[r²SCAN on HSE06 geometries] monoclinic ZrO2 (space group P21/c), Si on Zr's site next to interstitial O, charge +1, spin 1/2, about C1 symmetry, nucleus: Zr with 7 O at 2.06 to 2.25 Å, 3.01 Å from the atom with the most spin (remark: the isotropic part lacks core polarization; in a test radical the isotropic part was over 25% off the all-electron value): axial ⁹¹Zr hyperfine coupling b (A∥ = a + 2b) = -2.06 MHz